Computed values

bare TiN(100) versus amorphous SiO2 with 4.1 OH per nm², initial uptake of trimethylaluminium with no inhibitor, 10 Pa precursor partial pressure by transition-state theory on r²SCAN+rVV10 (no better than guessing on published processes) (remark: this method missed its lab check on sticking probabilities; first steps on ideal surfaces, not a film's selectivity; one patch of a glass that a learned potential made; the slab has a lower form; this approach missed its lab check on selectivity; uptake on TiN(100) may be too high) => log₁₀ of the uptake-rate ratio of TiN(100) to SiO2 at 150 °C 0.0, log₁₀ of the uptake-rate ratio of TiN(100) to SiO2 at 250 °C 0.0